Relaxed structures from a DFT study of Zr on Si's site next to a vacancy of Si in SiO2 (P3221)

They can include metastable forms and reference structures, such as a clean host or a free molecule. Learned potentials proposed many of the starting structures, and made any amorphous part.

A periodic cell (O96Si46Zr), relaxed in HSE06:
143
Lattice="-12.2981 4.2602 0 -2.4596 -12.7805 0 7.3788 4.2602 10.8321" pbc="T T T"
Si -6.075 -10.512 0.04
Si -8.588 2.209 0.059
Si -3.448 -6.186 0.202
O -11.988 -6.13 0.587
O -7.066 -6.05 0.599
O -4.635 -10.24 0.706
O -9.57 -1.811 0.655
O -4.61 -1.668 0.672
O -12.026 2.468 0.688
O -7.12 2.476 0.654
O -9.515 -6.882 1.049
O -2.171 -11.035 1.141
O -2.113 -5.899 1.066
O -12.013 -2.653 1.082
O -7.058 -2.4 1.148
O -2.193 -2.44 1.1
O -4.603 -6.737 1.192
O -4.639 1.764 1.179
O -9.594 1.771 1.26
Si -10.952 -6.614 1.718
Si -3.607 -10.785 1.823
Si -6.081 -6.526 1.782
Si -8.522 -2.286 1.783
Si -3.627 -2.252 1.8
Si -6.104 1.976 1.798
Si -11.036 2.109 1.887
Si -0.998 -6.624 2.03
O -1.641 -8.072 2.413
O -11.472 -7.965 2.424
O -6.609 -7.908 2.423
O -8.888 -3.745 2.352
O -4.197 -3.62 2.431
O -6.658 0.59 2.398
O -1.676 0.59 2.411
O 0.621 -3.502 2.679
O -10.807 -5.499 2.858
O -6.081 -5.384 2.92
O -3.519 -9.736 3.046
O -8.525 -1.173 2.974
O -3.507 -1.196 3.011
O 1.33 -1.032 3.019
O -6.018 3.077 2.968
O -0.552 -5.875 3.37
Si -9.851 -4.372 3.487
Si -7.492 -8.591 3.588
Si -2.573 -8.562 3.626
Si -5.156 -4.246 3.577
Si -2.501 -0.099 3.606
Si -7.557 -0.024 3.586
Si -9.94 4.309 3.635
O 0.735 -3.491 4.083
O -10.762 -3.207 4.054
O -3.46 -7.345 4.201
O -6.094 -3.123 4.247
O -8.485 1.124 4.244
O -8.419 -7.506 4.319
O 1.468 1.219 4.269
O -3.376 0.969 4.416
O -1.429 -0.835 4.572
O -8.976 -4.985 4.684
O -4.252 -4.899 4.736
O -0.577 -3.453 4.652
O -6.556 -0.599 4.703
O -4.034 3.514 4.655
O -1.672 -9.115 4.847
O -9.028 3.634 4.776
Zr 0.884 -5.883 4.851
Si -8.515 -6.331 5.413
Si -3.689 -6.262 5.372
Si -6.158 -1.996 5.405
Si -8.507 2.248 5.407
Si -3.537 2.204 5.435
Si -0.982 -2.035 5.52
Si 1.343 2.293 5.467
O -9.704 -1.41 5.97
O -7.045 2.473 6.03
O -7.09 -6.053 6.088
O -4.7 -1.851 6.081
O -2.112 2.523 6.104
O 2.781 2.517 6.134
O -2.365 -5.855 6.171
O 0.327 -1.603 6.326
O 0.038 -6.655 6.4
O -2.189 -2.552 6.439
O -4.685 -6.899 6.468
O -7.26 -2.352 6.514
O 2.788 -2.487 6.576
O 0.337 1.747 6.603
O -4.585 1.788 6.584
O -7.073 6 6.575
Si -8.735 -1.995 7.108
Si -6.073 -6.595 7.205
Si -1.312 -6.459 7.225
Si -3.62 -2.315 7.176
Si -6.049 2.005 7.213
Si -1.118 1.978 7.246
Si 3.803 2.01 7.269
Si 1.406 -2.248 7.354
O 3.078 -7.659 7.783
O 0.838 -3.676 7.846
O -1.632 0.566 7.824
O -1.844 -7.84 7.853
O -4.082 -3.68 7.892
O -6.555 0.628 7.86
O 3.313 0.631 7.947
O -4.119 4.82 7.881
O 3.736 -5.199 8.35
O -3.487 -1.178 8.308
O -5.936 -5.474 8.35
O -1.087 -5.405 8.423
O -6.022 3.124 8.375
O 3.902 3.149 8.399
O -1.081 3.045 8.451
O 1.599 -1.243 8.589
Si 2.346 -8.433 8.985
Si -5.048 -4.318 9.017
Si -0.114 -4.277 9.014
Si -7.491 0.046 9.041
Si -2.585 -0.031 8.982
Si -5.069 4.233 9.043
Si -0.195 4.244 9.052
Si 2.47 -0.011 9.164
O -1.03 -3.079 9.564
O -3.514 1.128 9.595
O -6.026 -3.219 9.657
O -5.977 5.406 9.665
O 1.385 -7.396 9.751
O 4.103 -3.009 9.845
O 1.466 1.103 9.753
O -1.169 5.296 9.788
O -6.559 -0.718 10.105
O 0.855 3.654 10.118
O 5.824 3.686 10.071
O -4.159 -4.945 10.208
O 0.787 -4.877 10.206
O -1.683 -0.636 10.175
O -4.169 3.588 10.216
O 3.448 -0.542 10.333
Si -6.079 -2.076 10.795
Si -1.131 -2.023 10.773
Si -3.633 2.187 10.81
Si 1.346 2.3 10.826
Si 6.217 2.294 10.789

A periodic cell (O96Si46Zr, charge -1, net moment 1 μB), relaxed in HSE06:
143
Lattice="-12.2981 4.2602 0 -2.4596 -12.7805 0 7.3788 4.2602 10.8321" pbc="T T T"
Si -1.211 -2.003 0.014
Si -10.926 -1.801 0.051
Si -8.547 2.097 0.137
O -4.872 -10.161 0.24
O -2.139 -6.132 0.541
O -13.955 -7.678 0.559
O -6.998 -6.093 0.55
O -4.617 -1.688 0.619
O -9.493 -1.565 0.743
O -12.06 2.469 0.688
O -7.117 2.27 0.839
Zr -3.255 -10.574 1.149
O -2.208 -2.578 1.135
O -7.075 -2.467 1.141
O -9.324 -6.963 1.17
O -4.575 -6.702 1.223
O -11.959 -2.304 1.183
O -9.615 1.614 1.231
O -4.631 1.684 1.24
Si -10.924 -6.781 1.422
Si -6.068 -6.528 1.801
Si -1.149 -6.406 1.779
Si -8.51 -2.225 1.837
Si -3.639 -2.236 1.779
Si -11.039 2.01 1.855
Si -6.04 1.912 1.971
O -1.579 0.65 2.247
O -11.395 -7.969 2.422
O -10.982 -5.423 2.398
O -9.08 -3.625 2.373
O -4.275 -3.58 2.38
O -6.534 -7.915 2.472
O -1.515 -7.71 2.627
O 0.727 -3.567 2.577
O -6.458 0.536 2.688
O -3.273 -9.543 2.774
O -1.254 -5.186 2.824
O -6.094 -5.372 2.934
O -3.45 -1.142 2.928
O 1.416 -1.092 2.965
O -8.39 -1.195 3.069
O -5.93 3.099 3.058
Si -10.089 -4.435 3.346
Si -2.44 0.024 3.439
Si -2.536 -8.434 3.641
Si -0.23 -4.269 3.649
Si -5.138 -4.234 3.563
Si -9.88 4.263 3.594
Si -7.38 -8.582 3.679
Si -7.499 -0.054 3.763
O -11.02 -3.374 4.155
O -3.429 1.062 4.195
O 1.503 1.194 4.191
O -3.646 -7.445 4.28
O -6.045 -3.125 4.297
O -8.439 1.127 4.313
O -8.195 -7.458 4.462
O -9.183 -5.125 4.504
O -1.099 -3.207 4.468
O 0.718 -5.115 4.634
O -4.114 -4.869 4.625
O -1.508 -0.621 4.615
O -1.667 -9.117 4.823
O -3.967 3.512 4.776
O -8.978 3.626 4.782
O -6.675 -0.674 4.995
Si 1.25 -6.481 5.291
Si -8.471 -6.226 5.45
Si -3.676 -6.232 5.35
Si -3.575 2.09 5.415
Si 1.357 2.268 5.388
Si -6.141 -2.093 5.534
Si -1.154 -1.939 5.457
Si -8.513 2.241 5.48
O -2.158 -6.092 5.863
O -9.595 -1.961 5.943
O 2.806 2.5 6.047
O 0.281 -1.721 6.15
O -2.155 2.273 6.143
O -7.15 -5.696 6.234
O -4.709 -1.858 6.2
O -7.108 2.376 6.244
O 0.254 -6.867 6.506
O -4.663 1.582 6.503
O 0.372 1.717 6.54
O -4.667 -6.494 6.578
O -7.169 -2.649 6.637
O 2.716 -2.498 6.574
O -2.209 -2.282 6.625
O -7.046 6.035 6.58
Si -1.203 -6.502 7.085
Si -8.625 -2.258 7.205
Si 3.79 1.962 7.205
Si 1.301 -2.256 7.274
Si -6.005 1.926 7.346
Si -1.052 1.945 7.254
Si -6.023 -6.084 7.386
Si -3.618 -2.045 7.362
O 3.251 0.577 7.832
O -1.714 -7.797 7.876
O 0.833 -3.663 7.902
O 3.113 -7.798 8.003
O -4.052 5.279 8.016
O -1.227 -5.235 8.075
O -1.398 0.622 8.091
O 3.793 -5.24 8.165
O -3.997 -3.258 8.321
O -3.565 -0.742 8.292
O -6.477 0.676 8.269
O -5.726 3.22 8.274
O -1.035 3.163 8.301
O 1.398 -1.155 8.445
O 3.83 3.036 8.399
O -5.743 -4.97 8.498
Si -0.3 -4.226 8.9
Si 2.338 0.004 9.037
Si -0.141 4.282 9.013
Si -4.967 4.427 9.014
Si 2.182 -8.543 9.078
Si -2.526 0.13 9.134
Si 4.642 -4.295 9.187
O -1.122 -2.979 9.489
Si -4.8 -3.875 9.577
O 3.659 -3.061 9.615
O 1.072 -7.531 9.658
O 1.406 1.157 9.663
O -3.384 1.347 9.735
O -1.11 5.321 9.745
O -6.057 5.431 9.661
O 0.293 -5.032 10.148
O -6.46 -3.423 10.104
O 0.812 3.645 10.141
O 3.273 -0.567 10.221
O 5.61 3.661 10.249
O -4.06 3.825 10.212
O -1.769 -0.635 10.338
O -4.045 -5.013 10.399
O 5.053 -5.098 10.515
Si 1.022 -6.332 10.736
O -4.27 -2.596 10.815
Si -1.111 -2.036 10.799
Si 3.736 -1.994 10.814
Si 1.317 2.281 10.814

A periodic cell (O96Si46Zr, charge -2), relaxed in HSE06:
143
Lattice="-12.2981 4.2602 0 -2.4596 -12.7805 0 7.3788 4.2602 10.8321" pbc="T T T"
Si -8.534 -6.285 0.008
Si -10.994 -2.002 0.029
Si -6.074 -10.569 0.075
Si -3.481 -6.156 0.168
O -12.016 -6.101 0.554
O -7.085 2.5 0.595
O -12.008 2.566 0.627
O -7.092 -6.039 0.669
O -9.552 -1.753 0.702
O -4.639 -1.66 0.683
O -4.628 -10.393 0.754
O -2.138 -5.875 0.994
O -9.561 -6.791 1.141
O -12.039 -2.542 1.106
O -7.082 -2.5 1.093
O -2.194 -2.351 1.078
O -9.556 1.743 1.123
O -2.153 -11.041 1.209
O -4.614 -6.719 1.176
O -4.642 1.749 1.227
Si -11.029 -6.539 1.754
Si -6.068 -6.504 1.816
Si -8.515 -2.311 1.808
Si -3.622 -2.206 1.797
Si -11.022 1.964 1.772
Si -6.123 2.018 1.787
Si -3.592 -10.846 1.904
Si -1.062 -6.575 2.023
O -1.699 -8.06 2.33
O -8.949 -3.767 2.334
O 0.582 -3.68 2.254
O -11.544 -7.909 2.426
O -4.164 -3.584 2.437
O -6.678 0.655 2.414
O -6.544 -7.898 2.47
O -1.559 0.537 2.574
O -10.968 -5.391 2.863
O -6.069 3.184 2.9
O -6.031 -5.36 2.95
O -8.329 -1.263 3.019
O 1.415 -1.217 2.965
O -3.539 -1.123 2.981
O -3.554 -9.717 3.052
O -10.751 -0.023 3.138
O -0.8 -5.847 3.391
Si -9.998 -4.245 3.494
Si -7.452 -8.617 3.59
Si -2.557 -8.557 3.593
Si -5.099 -4.217 3.598
Si -7.517 -0.018 3.617
Si -9.983 4.212 3.592
Si -2.369 -0.286 3.706
O -10.803 -3.012 3.998
O -3.415 -7.363 4.248
O -6.038 -3.108 4.286
O -8.425 1.111 4.311
O 1.357 1.065 4.258
O -8.256 -7.508 4.418
O -1.38 -1.306 4.443
O -4.027 3.274 4.517
O -9.113 -4.999 4.631
O -1.626 -9.191 4.746
Zr 0.791 -5.488 4.699
O -4.169 -4.885 4.722
O -6.457 -0.548 4.709
O -3.116 0.754 4.684
O -9.008 3.626 4.735
O -0.297 -3.754 5.199
Si -8.542 -6.265 5.404
Si -3.689 -6.266 5.397
Si -6.153 -1.959 5.425
Si 1.303 2.206 5.4
Si -8.532 2.254 5.432
Si -3.5 2.099 5.474
Si -0.915 -2.366 5.599
O -9.732 -1.276 5.93
O -4.721 -1.802 6.139
O 2.747 2.401 6.063
O -7.08 2.506 6.091
O -7.187 -5.846 6.16
O -2.17 2.628 6.205
O -4.839 -6.885 6.348
O 0.033 -6.537 6.29
O -2.485 -5.905 6.361
O -7.314 -2.299 6.475
O 0.218 -1.553 6.459
O -7.092 5.991 6.543
O -2.221 -2.537 6.56
O 2.735 -2.42 6.592
O 0.277 1.745 6.555
O -4.619 1.753 6.579
Si -8.814 -1.924 7.038
Si -6.148 -6.525 7.185
Si -1.222 -6.441 7.21
Si -3.637 -2.269 7.229
Si -6.067 1.994 7.234
Si 3.781 1.999 7.221
Si -1.129 2.023 7.275
Si 1.352 -2.205 7.391
O 3.007 -7.6 7.728
O -4.23 4.875 7.807
O -1.644 -7.878 7.863
O -4.166 -3.623 7.919
O -6.57 0.615 7.881
O -1.671 0.635 7.873
O 3.347 0.628 7.947
O 0.892 -3.618 8.01
O 3.692 -5.189 8.34
O 3.856 3.18 8.309
O -5.916 -5.494 8.396
O -3.537 -1.127 8.37
O -6.004 3.092 8.414
O -1.021 -5.425 8.466
O -0.994 3.092 8.464
O 1.582 -1.186 8.621
Si 2.31 -8.416 8.917
Si -5.083 -4.288 9.048
Si -7.548 0.049 9.039
Si -2.596 -0.006 9.029
Si -5.069 4.246 9.032
Si -0.1 4.303 9.029
Si -0.086 -4.291 9.093
Si 2.461 0.037 9.155
O -1.089 5.424 9.631
O -6.1 -3.222 9.69
O -1.053 -3.157 9.707
O -3.501 1.138 9.694
O 1.482 1.205 9.679
O -5.989 5.385 9.692
O 1.351 -7.434 9.763
O 4.047 -2.975 9.803
O 5.812 3.677 9.965
O -6.658 -0.72 10.138
O -4.082 3.63 10.143
O -4.139 -4.863 10.217
O -1.655 -0.654 10.166
O 0.821 3.717 10.214
O 0.827 -4.907 10.28
O 3.408 -0.491 10.35
Si -6.126 -2.066 10.817
Si 1.32 2.321 10.831
Si 6.236 2.332 10.762
Si -1.172 6.516 10.814

A periodic cell (O96Si46Zr, charge -2), relaxed in HSE06:
143
Lattice="-12.2981 4.2602 0 -2.4596 -12.7805 0 7.3788 4.2602 10.8321" pbc="T T T"
Si -6.356 -10.968 0.008
Si -10.786 -1.874 0.003
Si -6.089 -2.292 0.063
Si -1.107 -2.033 0.063
Si -8.536 2.14 0.071
O -2.03 -5.861 0.458
O -4.59 -1.977 0.582
O -4.927 -10.609 0.657
O -7.12 -6.138 0.741
O -12.071 -5.948 0.656
O -9.407 -1.58 0.769
O -12.043 2.615 0.846
O -7.192 2.498 0.86
O -2.335 -10.876 0.974
O -9.634 -6.943 0.963
O -4.509 -6.337 1.138
O -11.904 -2.359 1.067
O -2.127 -2.609 1.185
O -4.928 1.374 1.212
O -9.63 1.709 1.16
O -6.999 -2.25 1.411
Si -1.095 -6.421 1.642
Si -3.745 -10.742 1.734
Si -11.005 -6.547 1.719
Si -5.953 -6.398 1.813
Si -3.575 -2.281 1.796
Si -10.991 2.063 1.941
Si -8.486 -2.053 1.996
Si -6.202 2 2.017
O -1.724 -7.803 2.173
O -11.605 -7.87 2.376
O -6.145 -7.888 2.384
O -9.021 -3.476 2.499
O -4.093 -3.567 2.604
O 0.783 -3.593 2.56
O -3.689 -9.44 2.682
O -1.615 0.765 2.657
O -10.718 -5.427 2.838
O -3.486 -1.052 2.845
O -5.717 3.272 2.844
O -1.076 -5.396 2.883
O -6.013 -5.277 2.98
O 1.523 -1.156 3.139
O -6.995 1.05 3.072
O -8.586 -0.968 3.197
Si -2.702 -8.357 3.339
Si -7.187 -8.434 3.48
Si -9.907 -4.265 3.587
Si -0.161 -4.314 3.639
Si -5.089 -4.172 3.707
Si -2.605 0.016 3.675
Si -10.028 4.456 3.678
O -8.05 -7.168 3.938
O 1.099 1.305 3.938
O -3.6 -7.177 3.993
Si -7.863 0.159 4.121
O -10.963 -3.253 4.261
O -1.151 -3.245 4.328
O -6.03 -3.019 4.336
O -3.652 1.021 4.395
O -1.808 -8.959 4.513
O -8.888 -4.823 4.692
O -3.888 3.65 4.663
O 0.747 -5.025 4.764
O -1.649 -0.709 4.767
O -4.174 -4.81 4.88
O -8.969 1.18 4.923
O -9.131 4.316 4.964
O -6.842 -0.605 5.102
Si -8.234 -6.2 5.226
Si 1.093 2.395 5.154
Si -3.589 -6.25 5.314
Si 1.28 -6.399 5.424
Si -1.124 -2.077 5.439
Si -3.974 2.231 5.441
Si -6.182 -1.999 5.581
O 2.518 2.537 5.814
O -2.096 -6.137 5.896
O -6.776 -5.89 5.867
O 0.381 -2.008 6.036
O -9.547 -1.932 6.039
O -0.15 1.987 6.133
O -5.442 2.114 6.079
O -4.703 -1.731 6.175
O 2.813 -3.34 6.253
O -6.648 5.875 6.305
O -4.483 -6.847 6.521
O -2.797 2.228 6.527
O 0.292 -6.858 6.607
O -2.164 -2.446 6.614
O -7.126 -2.638 6.721
Zr 3.744 1.126 6.668
Si -5.949 -6.491 7.109
Si 1.454 -2.68 7.051
O -7.681 3.429 7.06
Si -1.199 -6.621 7.151
Si -1.345 1.992 7.181
Si -8.621 -2.355 7.3
Si -3.605 -2.174 7.275
Si -6.497 2.429 7.313
O -1.717 -7.97 7.842
O 0.868 -4.025 7.767
O 2.188 0.709 7.831
O -6.91 0.917 7.799
O -4.086 4.96 7.772
O -1.409 0.558 7.938
O 3.095 -7.914 7.999
O -4.035 -3.541 7.992
O 4.06 2.66 8.243
O -5.88 -5.376 8.268
O -1.244 -5.441 8.253
O 3.773 -5.384 8.343
O -1.189 3.143 8.298
O 1.597 -1.707 8.351
O -3.501 -0.987 8.359
O -5.589 2.983 8.55
Si -0.144 -4.491 8.95
Si -7.579 0.033 8.95
Si -4.988 -4.299 9.042
Si 2.066 -0.28 9.027
Si 4.652 3.906 8.974
Si -0.103 4.086 9.005
Si -4.832 4.293 9.038
Si -2.44 0.01 9.053
O -0.888 -3.224 9.608
O 1.117 -7.862 9.729
O -3.237 1.217 9.744
O -5.95 -3.248 9.769
O 3.426 -0.655 9.838
O -5.768 5.366 9.774
O 3.82 -3.29 9.906
O -6.455 -0.675 9.881
O 0.843 3.182 9.938
O -0.882 5.194 9.876
O 0.559 -5.324 10.132
O -4.067 -5.054 10.118
O -3.769 3.786 10.144
O -1.595 -0.764 10.169
O 1.172 0.514 10.177
O 5.677 3.538 10.21
Si 3.871 -1.905 10.727
Si -1.112 -2.159 10.794
Si -6.099 -1.98 10.752

A periodic cell (O96Si46Zr, charge -3, net moment 1 μB), relaxed in HSE06:
143
Lattice="-12.2981 4.2602 0 -2.4596 -12.7805 0 7.3788 4.2602 10.8321" pbc="T T T"
Si -1.215 -2.008 0.035
Si -10.971 -1.85 0.039
Si -8.522 2.164 0.11
O -4.711 -10.044 0.241
O -7.003 -6.071 0.53
O -2.146 -6.083 0.531
O -4.638 -1.7 0.648
O -9.543 -1.593 0.742
O -12.066 2.396 0.704
O -7.068 2.293 0.787
O -13.7 -7.747 0.977
Zr -2.967 -10.694 1.121
O -7.107 -2.474 1.126
O -9.318 -6.907 1.218
O -4.583 -6.688 1.184
O -2.222 -2.575 1.157
O -11.999 -2.393 1.157
O -9.581 1.694 1.226
O -4.547 1.746 1.25
Si -10.943 -6.765 1.443
Si -6.069 -6.521 1.772
Si -1.189 -6.466 1.768
Si -8.534 -2.218 1.829
Si -3.646 -2.236 1.809
Si -5.984 1.939 1.918
Si -11.021 2.025 1.862
O -1.538 0.514 2.324
O -6.561 -7.892 2.449
O -11 -5.41 2.43
O -9.088 -3.609 2.398
O -4.265 -3.61 2.375
O -11.331 -7.975 2.459
O -1.668 -7.749 2.569
O 0.783 -3.589 2.575
O -6.441 0.559 2.623
O -1.196 -5.244 2.823
O -3.462 -9.685 2.898
O -6.097 -5.375 2.917
O -8.391 -1.153 3.027
O -3.505 -1.178 2.99
O 1.442 -1.144 3.034
O -5.932 3.105 3.039
Si -10.105 -4.427 3.36
Si -2.453 -0.003 3.474
Si -2.66 -8.54 3.59
Si -5.135 -4.251 3.56
Si -0.203 -4.28 3.628
Si -9.881 4.273 3.582
Si -7.388 -8.57 3.657
Si -7.474 -0.019 3.708
O -11.041 -3.359 4.151
O -3.469 1.052 4.199
O 1.503 1.197 4.186
O -3.67 -7.461 4.3
O -6.044 -3.126 4.27
O -8.411 1.157 4.275
O -1.104 -3.221 4.424
O -8.226 -7.463 4.45
O -9.189 -5.111 4.513
O -4.136 -4.891 4.639
O 0.729 -5.096 4.657
O -1.673 -9.094 4.784
O -1.652 -0.672 4.753
O -3.962 3.54 4.751
O -8.984 3.658 4.794
O -6.655 -0.661 4.93
Si 1.241 -6.477 5.296
Si 1.345 2.3 5.35
Si -3.695 -6.262 5.366
Si -8.482 -6.23 5.443
Si -3.568 2.112 5.382
Si -6.13 -2.075 5.495
Si -1.229 -2.018 5.493
Si -8.523 2.262 5.45
O -2.188 -6.075 5.91
O -9.598 -1.987 5.93
O 2.795 2.536 6.02
O -2.161 2.291 6.138
O -7.153 -5.722 6.21
O -4.698 -1.839 6.153
O 0.208 -1.782 6.185
O -7.124 2.421 6.212
O 0.241 -6.865 6.502
O 2.686 -2.505 6.515
O -4.665 1.647 6.48
O 0.376 1.752 6.525
O -4.69 -6.518 6.594
O -7.165 -2.623 6.591
O -7.065 6.061 6.58
O -2.264 -2.475 6.65
Si -1.206 -6.494 7.106
Si -8.611 -2.246 7.194
Si -1.048 1.97 7.236
Si 3.771 2.028 7.197
Si 1.292 -2.268 7.264
Si -6.018 1.957 7.305
Si -6.049 -6.091 7.403
Si -3.667 -2.091 7.366
O 3.242 0.645 7.838
O -1.705 -7.794 7.895
O 0.86 -3.658 7.944
O 3.158 -7.79 8.002
O -4.087 5.252 8.008
O -1.179 -5.248 8.117
O 3.779 -5.195 8.097
O -1.364 0.653 8.093
O -3.501 -0.736 8.206
O -6.482 0.681 8.161
O -5.776 3.228 8.271
O -1.04 3.187 8.291
O -4.197 -3.193 8.359
O 1.414 -1.129 8.396
O 3.803 3.132 8.361
O -5.82 -4.986 8.5
Si -0.261 -4.234 8.952
Si 2.34 0.022 9.022
Si -0.147 4.294 9.024
Si -5 4.418 9.02
Si 2.208 -8.498 9.091
Si 4.681 -4.301 9.139
Si -2.509 0.125 9.1
O -1.128 -2.999 9.515
O 3.7 -3.046 9.569
O 1.153 -7.454 9.693
Si -4.928 -3.814 9.689
O 1.397 1.152 9.672
O -3.391 1.324 9.705
O -6.081 5.406 9.688
O -1.113 5.323 9.763
O 0.804 3.637 10.142
O 0.363 -4.991 10.2
O 3.272 -0.569 10.191
O 5.585 3.61 10.231
O -4.098 3.78 10.208
O -3.978 -4.97 10.315
O -1.759 -0.632 10.311
O 5.229 -5.074 10.382
O -6.444 -3.639 10.378
Si 1.21 -6.244 10.792
O -4.196 -2.546 10.812
Si -1.129 -2.034 10.809
Si 3.745 -2.001 10.78
Si 1.309 2.277 10.821
